Simulation summary

We ran PET-OMat-S (machine-learned potential) on Bi1 Co2 Sn1 (P21, #4) (at 4 GPa) and found that its volume is 17.0 Å3/atom.
When Hf1 S1 Te1 (P-6m2, #187) is calculated with optB88-vdW, the calculated energy gap is 0.00 eV.